Computed values

Q: What does PET-MAD-S 1.6 (machine-learned potential) give for Be2Ge2P3Sb in C2?
A: The bulk modulus B_0 is 76 GPa.

Q: What does r2SCAN give for TaW4Cr4 in I4/mmm?
A: The bulk modulus B_0 is 282 GPa.

Task: estimate the HSE06 result for CsRhS2 in R3m.
Answer: bulk modulus B_0 70 GPa

Q: What does MACE-MPA-0 (machine-learned potential) give for Sr2ScNbO6 in C2/m?
A: The bulk modulus B_0 is 143 GPa.

Q: What does MACE-MPA-0+D3(BJ) (machine-learned potential) give for Ge2TiSiO8 in Pmmm?
A: The bulk modulus B_0 is 230 GPa.

Task: estimate the MEAM (force field) result for MnCo7 in Im-3m.
Answer: bulk modulus B_0 194 GPa

Task: estimate the PET-OMat-S (machine-learned potential) result for Mo4Ir in I4/m.
Answer: bulk modulus B_0 256 GPa

Task: estimate the BEEF-vdW result for Pd7Ag in Fm-3m.
Answer: bulk modulus B_0 135 GPa

Q: What does PET-OMat-S (machine-learned potential) give for Ta3Os in Pm-3n?
A: The bulk modulus B_0 is 243 GPa.

Task: estimate the MACE-MPA-0 (machine-learned potential) result for VCrP in P-62m.
Answer: bulk modulus B_0 204 GPa

In the lab, NbS2 (phase not stated) shows a bulk modulus of 57 GPa.
Task: estimate the GFN1-xTB (tight binding) result for 1T-NbS2.
Answer: bulk modulus B_0 80 GPa

Q: What does MACE-MPA-0+D3(BJ) (machine-learned potential) give for C21H12OSe2 in P2/c (remark: doubtful: it relaxed to a cell whose proportions differ from the given one's by over 8%)?
A: The bulk modulus B_0 is 19 GPa.

Task: estimate the HSE06 result for Ti5Ru4Al in P4/mmm.
Answer: bulk modulus B_0 203 GPa

Q: What does r2SCAN give for ZrCuAl in Imma?
A: The bulk modulus B_0 is 127 GPa.

Task: estimate the SevenNet-l3i5 (machine-learned potential) result for ordered NbSe0.5S0.5 in Fmm2.
Answer: bulk modulus B_0 142 GPa

Q: What does PBEsol give for AgGe2P3 in Imm2?
A: The bulk modulus B_0 is 78 GPa.